Simulation summary

We ran r2SCAN+rVV10 on the reaction B(C2H5)3(g) + H* → B(C2H5)2* + C2H6(g) (exchange with a surface group; the molecule's C atom bonds to the surface group's H atom, and the rest of the molecule stays on the surface) at a surface Al atom on AlN(0001) covered with H (H atop 3 of 4 outermost atoms, 1.00 nm² lateral cell) (remark: its k-points omit Γ, so the gap may be too wide) and found that its E_LUMO − E_vac of the slab after reaction, with any gaseous byproduct removed is -3.12 eV.

We ran binary-encounter-Bethe (BEB) theory on G0W0 levels//ωB97X-D3(BJ) on gaseous Ta(iPr)Cl4 (name: tetrachloro(isopropyl)tantalum) (remark: not checked against measurements) and found that its maximum total electron-impact ionization cross section is 27.1 Å² and its electron ionization (EI) cross-section peak energy is 70 eV.

When yttrium incorporated on the titanium sublattice in rutile titania (No. 136) (charge 0, spin 1/2, about C1 symmetry, nucleus: O with 3 Ti at 2.11 to 2.17 Å, with the most spin) is calculated with DD-PBE0 on HSE06 geometries, the a_iso(¹⁷O) is -40.3 MHz, the A_dip(¹⁷O) (A∥ = A_iso + 2A_dip) is -121 MHz, the quadrupolar coupling constant χ of oxygen-17 is -12.8 MHz and the spin density integrated over the atom's Voronoi cell is 0.816 electrons.

We ran r2SCAN on r2SCAN+rVV10 geometries on a C atom (bonded to O and Cr; one of 5 alike) of intact adsorbed Cr(CO)6 on hydroxylated (-111) surface of monoclinic HfO2 with 2.3 terminal and 2.3 bridging OH groups per nm² (adsorption density 0.76 nm⁻²) (remark: a bond of the surface opens; less sure, as electrons probably drifted into a level that the hole pulls down) and found that its q_Bader(C) with the core hole (hole charge included) is 0.31 e and its ΔN_Bader of the adsorbate (core-hole state minus ground state, overestimates charge transfer) is 0.17.

We ran transition-state theory on RPBE with r2SCAN+rVV10's prefactor on a single Au adatom at a close-packed step of W(110) (remark: the same calculation in r2SCAN+rVV10 missed its lab check on barriers; the search for paths was incomplete; a saddle lies slightly off the traced path) and found that its rate constant k(25 °C) per path for descent of the step by hopping is 9.1e+08 s⁻¹, its rate constant k(100 °C) per path for descent of the step by hopping is 3.7e+09 s⁻¹, its rate constant k(250 °C) per path for descent of the step by hopping is 1.8e+10 s⁻¹ and its rate constant k(400 °C) per path for descent of the step by hopping is 4.4e+10 s⁻¹.

When the reaction Al(CH3)3Cl* + Rh(CO)2* → Al(CH3)2Cl* + Rh(CH3)(CO)2* on Rh(100) is calculated with optB88-vdW//rev-vdW-DF2 (remark: this method puts whole depositions too far uphill), the ΔEr (each adsorbed species calculated separately) is -1.01 eV.

We ran r2SCAN meta-GGA on the nitrogen–vacancy complex (N_{O}–v_{O}) in hafnium orthosilicate (No. 141) (net charge +3 e) and found that its q_Bader(O) averaged over 2 atoms 3.7 Å from the defect center is -1.48 e, its q_Bader(O) averaged over 2 atoms 4.0 Å from the defect center is -1.46 e and its q_Bader(O) for one atom 5.3 Å from the defect center is -1.60 e.

We ran LAK on r2SCAN geometries on an In atom (neighbours O at 2.12, 2.13, 2.13 and 2.15 Å; H at 1.95 Å; nearest metal In at 3.33 Å; 1.95 Å from the defect) at an O vacancy holding one H (charge +1; as H on metal; the missing O was bonded to 4 In; nearest metals In at 2.1 Å, In at 2.1 Å, In at 2.5 Å, In at 2.9 Å and Zn at 3.7 Å) in amorphous In-Ga-Zn oxide (In:Ga:Zn = 10:1:1) (remark: such values missed their lab check, which had only other elements; a learned potential made the glass) and found that its ¹¹⁵In quadrupolar coupling constant C_Q is 239 MHz and its quadrupole asymmetry parameter η is 0.57.

When dissociation of adsorbed cyclo[CH(SiCl)CHCHCHCH] into adsorbed Cp and adsorbed SiCl on Sc/Si-terminated ScSi(010), with axes c < a < b is calculated with harmonic transition-state theory on rev-vdW-DF2 (remark: this method missed its lab check on barriers; a bond is so stretched that an adsorbate may be little more than its pieces; the path may rise further; only an estimate, as no saddle converged), the lg(k_rev/s⁻¹) at 300 °C, site-normalised, unit coverages is -7.6.

We ran HSE06 ΔSCF on r2SCAN geometries on a Ga atom (with a share of the trapped electrons; neighbours O at 1.83, 1.88 and 1.93 Å; nearest metal Ga at 2.45 Å; 1.48 Å from the defect) at an O vacancy with one H 2.1 Å away (charge -1; as H on metal; the missing O was bonded to 3 Ga; the metals nearest to the vacant site are Ga at 1.5 Å, Ga at 1.6 Å, Ga at 2.1 Å, Ga at 3.2 Å and Zn at 3.3 Å) in a-GaZnO (Ga:Zn = 5:1) (remark: not checked against measurements; a learned potential made the glass; metals trap two of the electrons; without the cell's charged background, about 0.2 eV higher per unit of positive charge) and found that its Ga 2p core-level binding energy shift relative to the Ga average in the defect-free film is -0.54 eV.

When the calcium–hafnium complex (Ca_{Y}–Hf_{Y}) in cubic yttria (charge 0, on the Y site with 6 O at 2.25 to 2.33 Å and the Y site with 6 O at 2.28 Å, atom: O with 1 Hf at 2.05 Å, 2 Y at 2.28 to 2.37 Å and 1 Ca at 2.46 Å, 2.1 Å from the defect) is calculated with HSE06 ΔSCF on r2SCAN geometries (remark: such values missed their lab check), the EB(O 1s) − EB(O 1s, perfect crystal) is 0.17 eV.

We ran PBEsol on HSE06 geometries on the magnesium–tantalum complex (Mg_{Zr}–Ta_{Zr}) in m-zirconium dioxide (charge 0, spin 1/2, about C1 symmetry, nucleus: O with 1 Mg at 2.18 Å and 2 Zr at 2.20 to 2.26 Å, with the most spin) (remark: this charge is never the stable one) and found that its a_iso(¹⁷O) is -22.6 MHz, its A_dip(¹⁷O) (A∥ = A_iso + 2A_dip) is -91.7 MHz, its quadrupolar coupling constant χ of oxygen-17 is -10.2 MHz and its spin density integrated over the atom's Voronoi cell is 0.634 electrons.

When a short-circuited CoSi2(001)/Hf0.5Zr0.5O2(001)/CoSi2(001) capacitor with a ferroelectric Pca2_1 film and Si-terminated electrodes (8 cation planes thick, ordered alloy, fluorite-type CoSi2 strained to fit the film, abrupt single-domain model, polarization counted from cubic fluorite, with 1/2 O added for each outermost cation at its top interface) is calculated with RPBE on r2SCAN+rVV10 geometries (remark: not checked against measurements; the electrode is strained by up to 5.1%; such voltages were far off in lab checks, mostly with the wrong sign), the built-in potential difference at zero D field (electron SBH, top minus bottom) is 0.24 V.

We ran LAK on r2SCAN geometries on a Zn atom (with a share of the trapped electrons; neighbours O at 1.93, 1.99 and 2.15 Å; nearest metal Zn at 2.36 Å; 2.96 Å from the defect) at interstitial H (charge -1; as a hydroxyl; nearest metals Zn at 2.2 Å, Zn at 2.5 Å, Zn at 2.6 Å, In at 2.8 Å and In at 2.9 Å) in a-InZnO (In:Zn = 1:2) (remark: such values missed their lab check; a learned potential made the glass; it may ionize in a larger cell; metals trap two of the electrons, and in HSE06 such forms are almost never as stable as charge +1) and found that its ⁶⁷Zn quadrupole coupling constant (C_Q) is 23.6 MHz and its quadrupole asymmetry parameter η is 0.44.

When the recoil ejection of AlF from the surface of OH-bearing amorphous Al2O3 in reconstructed form, with HF added at 3.6 per nm² (24.94 eV recoil along the outward surface normal applied to AlF as a unit, bridging ligands included, 5 Al-O and 1 F-Al surface bonds, Al 3.63 Å beneath the topmost atom, 1.11 nm² supercell, T = 0 K, single MD trajectory, fragment taken as the kicked atoms with any ligands carried along, less any that detached) is calculated with r2SCAN molecular dynamics (remark: a learned potential made the glass), the peak binding force on the escaping fragment is 8.47 eV/Å and the rise of the departing fragment at the greatest force is 0.71 Å.

We ran r2SCAN meta-GGA on the 12 Zn atoms in a-InZnO (In:Zn = 5:1) (quenched structure 3, no defects) (remark: not checked against measurements; a learned potential made the glass) and found that its initial-state Zn 1s XPS shift (std. dev. over atoms) is 0.21 eV, its minimum initial-state Zn 1s binding energy shift relative to the mean is -0.33 eV and its maximum initial-state Zn 1s binding-energy shift relative to the mean over these atoms is 0.49 eV.

When Sc on Si's site in beta-Si3N4 (P63/m) (charge 0, spin 1/2, about Cs symmetry, nucleus: N with 3 Si at 1.75 to 1.77 Å, 2.83 Å from the atom with the most spin, mean of 2 alike) is calculated with r2SCAN on HSE06 geometries (remark: in a test radical the isotropic part was over 25% off the all-electron value), the a_iso(¹⁴N) is 9.41 MHz and the ¹⁴N dipolar HFCC A_dip (A∥ = A_iso + 2A_dip) is 6.24 MHz.

We ran r2SCAN+rVV10//rev-vdW-DF2 on chd(ads) → cyclo[CH2CHCHCHCHCH](ads) + H(ads) on Cl-precovered Ru(0001) (5.9 Cl per nm²) (1.02 nm² cell, chd: 1,3-cyclohexadiene) (remark: the same calculation in rev-vdW-DF2 missed its lab check on clean surfaces' barriers) and found that its forward activation barrier from the adsorbed reactant is 0.19 eV, its reverse barrier height, Eb,rev, from products at infinite separation on the surface is 0.60 eV and its change in apparent activation energy relative to the clean surface, both measured from the gas phase is 1.61 eV.

We ran rev-vdW-DF2 on an ordered monolayer of the sulfonic acid C12H26O3S (R-SO3H → RSO3* + ½ H2, R = dodecyl) on unmodified copper (100) (Γ = 5.26 molecules nm⁻², 2/cell) (remark: this kind of calculation missed its lab check; such changes were mostly too negative) and found that its work function change upon coating is -0.59 eV.

We ran HSE06 (partly with r2SCAN force constants) + T-matrix on zirconium incorporated on the magnesium sublattice in magnesia (No. 225) (net charge: +1, unpaired electrons: 1) (remark: not checked against measurements; the defect's scattering is probably a little low; a charged defect's resonance can depend on the cell's size; leaves out scattering by the defect's spin or reorientation) and found that its minimum resonant phonon-scattering frequency, sharp or broad, from the phase shifts δ(ω) is 5.2 THz.

When a missing tin atom in rutile stannic oxide (No. 136) (spin-polarized, total moment 1 μB at charge state -3 and 0 μB at charge state -4) is calculated with r2SCAN + one-dimensional multiphonon theory with HSE06 coupling (remark: an unsure charge correction; such values missed their lab check badly, and real capture can be far faster), the direct nonradiative multiphonon electron capture cross section at room temperature, initial charge state -3 is 6e-19 cm².

We ran r2SCAN+rVV10//rev-vdW-DF2 on Al(N(CH3)2)3Cl on D023-ZrAl3(110), Al-terminated (remark: the same calculation in rev-vdW-DF2 missed its lab check) and found that its ΔE_form, energy zero set by solid Al and CH4, NH3, HCl and H2 gases is 1.14 eV.

We ran r2SCAN meta-GGA on a Zn atom (bonded to 4 O; 3.66 Å from the defect) at an O vacancy holding two H (charge 0; as two H on metals; the missing O was bonded to 2 Ga and 1 Zn; nearest metals Ga at 1.8 Å, Ga at 1.9 Å, Zn at 2.5 Å, Ga at 2.6 Å and Zn at 3.2 Å) in amorphous In-Ga-Zn oxide (In:Ga:Zn = 1:3:6) (remark: such values missed their lab check; a learned potential made the glass) and found that its ⁶⁷Zn quadrupole coupling constant (C_Q) is 12.7 MHz and its quadrupole asymmetry parameter η is 0.85.

When a free-standing (110) film of 4 cation layers cut from non-polar orthorhombic (Pbcn) Hf0.5Zr0.5O2 (indexed on a 5.0 × 5.7 × 5.2 Å cell, Hf and Zr in alternate planes, with 3 H2O taken up on each face per 39 Å² cell) is calculated with r2SCAN on r2SCAN+rVV10 geometries (remark: the same calculation in r2SCAN+rVV10 missed its lab check; it may have no barrier to the lower form; only metastable), the surface energy (mean of both faces, relative to the crystal and free H2O at 0 K) is -0.30 J/m^2 and the ΔE per adsorbed H2O with respect to the clean film (negative when adsorption is favored) is -1.511 eV.

We ran RPBE//r2SCAN+rVV10 on the removal of one surface atom as GeBr4(g) on germanium (111), monolayer hydrogen-terminated (one H per top Ge atom), after 7.2 H per nm² are replaced by bromine (1.25 nm^2 surface supercell) (remark: not checked against measurements; an upper bound) and found that its E_removal (easiest site found, any ligands from the surface) is 2.24 eV.

We ran r2SCAN+rVV10//rev-vdW-DF2 on SiH3N(CH3)2 adsorbed on the Cl-precovered (8.1 nm⁻²), Si-terminated (112) surface of tetragonal MoSi2 (cell cross-section 1.24 nm^2) (remark: the same calculation in rev-vdW-DF2 missed its lab check on clean surfaces; the surface itself rearranges; the layer has a lower arrangement that the search missed; may include a further rebuilding of the surface) and found that its E_ads (negative if bound) is -0.53 eV.

When a single Mg adatom at an A step (with a square microfacet) of Pt(111) is calculated with transition-state theory on PBEsol (remark: the same calculation in r2SCAN+rVV10 missed its lab check on barriers), the rate constant k(25 °C) per path for descent of the step by hopping is 2.4e+06 s⁻¹, the rate constant k(100 °C) per path for descent of the step by hopping is 4.1e+07 s⁻¹, the rate constant k(250 °C) per path for descent of the step by hopping is 1e+09 s⁻¹ and the rate constant k(400 °C) per path for descent of the step by hopping is 6.3e+09 s⁻¹.

We ran r2SCAN meta-GGA on Hf-site Mg near the a-HfO2/a-InGaZn4O7 interface (0.7 Å deep in the a-HfO2 layer measured from interface 1, bonded to 5 O) (remark: one site in one model; shallow levels aren't counted) and found that its lowest-formation-energy charge state with the Fermi level at the valence band edge of amorphous InGaZn4O7 is 2 e and its thermodynamically stable charge state for EF at the a-InGaZn4O7 CBM is -2 e.

When a single interstitial Co atom in a-GeS2 (charge state q = +2, electron chemical potential at midgap, average over the cells' most stable sites) is calculated with r2SCAN meta-GGA (remark: not checked against measurements; a learned potential made the glass; the guest binds to a flaw of the glass in some cells), the E_sol vs. bulk Co is 1.44 eV and the E_sol (ref. free Co atom) is -3.19 eV.

We ran transition-state theory with Eckart tunneling on PW6B95-D3(BJ)//ωB97X-D3(BJ) on the gas-phase protolysis Al(C2H5)2I + HI → Al(C2H5)I2 + C2H6 (remark: the same calculation in ωB97M-V missed its lab check on rates) and found that its log10 rate constant (cm3 molecule-1 s-1, 100 °C, high-P limit) is -14.1, its log10 rate constant (cm3 molecule-1 s-1, 200 °C, high-P limit) is -14.0, its log10 rate constant (cm3 molecule-1 s-1, 300 °C, high-P limit) is -13.9 and its log10 rate constant (cm3 molecule-1 s-1, 400 °C, high-P limit) is -13.8.

When the cleavage of the Si–Ge bond by aqueous HF2⁻ in the Si(GeH3)(OH)2-GeH3 cluster model of SiGe (1 explicit waters beyond the reactants, c(etchant) = 1 mol/L, associative) is calculated with LC-ωPBE-D3(BJ)/SMD//B3LYP-D4 (remark: this method missed its lab check; the change with temperature is unreliable; with so few waters the barrier may be far off; ωB97M-V's barriers for Ge and SiGe are far above those from measured etch rates), the log10 of the Eyring rate constant per bond (s⁻¹) at 80 °C and 1 M etchant is 1.9.

When the intermediate state in W-O bond cleavage by HF(aq) in WO3 modeled as the cluster WO2(OH)-OWO2OH (no further explicit waters, etchant at 1 mol/L, a path on which the metal first binds the new group; at this point: with the bond whole and a new group other than water on the metal) is calculated with B3LYP-D4/C-PCM, the d(W–O) for the bond to the leaving group is 1.942 Å, the W-F bond length (entering group) is 1.920 Å and the entering group–reaction centre–leaving group bond angle is 153 degrees.